Simulation summary

Formula	Symmetry	Functional	ΔE_mix vs. R-3m K4ZnSb2 and R-3m K4ZnBi2 [meV per atom]
BiZnK4Sb	R3m	SCAN+rVV10	0.796